- p(2×2) asymmetric-dimer phase of bare Si(100), gain peak (mostly the antisymmetric N-C stretch of CH3 bonded to N) in the infrared difference spectrum (after less before, reacting groups only, field normal to the surface, 20 cm-1 line width) of the step SiMe3(NMe2) → SiMe3* + NMe2*, computational cell 1.2 nm² in area: r2SCAN+rVV10 (remark: not checked against measurements; this method's intensities are noisy on Si and Ge, and weak ones by twofold or more; the product may have lower forms) height-matched single-line IR intensity gained per simulation cell 1.2 km/mol
- hydroxylated (101) face of α-cristobalite SiO$_{2}$ with 4.9 OH nm⁻² present as single silanols, gain peak (mostly the O-H stretch of weakly hydrogen-bonded OH bonded to Si) in the infrared difference spectrum (after less before, reacting groups only, field normal to the surface, 20 cm-1 line width) of the step O-HfCl3* + H2S → O-HfCl2(SH)* + HCl (earlier: HfCl4 binds at O-H and loses Cl as HCl), computational cell 1.6 nm² in area: r2SCAN+rVV10 (remark: not checked against measurements; the product may have lower forms) height-matched single-line IR intensity gained per simulation cell 220 km/mol